| compound | case | method | remark | ²⁷Al Fermi contact coupling A_iso [MHz] | ²⁷Al anisotropic hyperfine constant b (A∥ = a + 2b) [MHz] |
|---|---|---|---|---|---|
| wurtzite aluminum nitride | Zn–C defect pair (Zn_{Al}–C_{N}), charge -1, spin 1/2, about C3v symmetry, nucleus: Al with 4 N at 1.85 to 1.90 Å, 3.74 Å from the atom with the most spin, mean of 6 alike | DD-PBE0 on HSE06 geometries | the isotropic part lacks core polarization | -1.20 | 0.32 |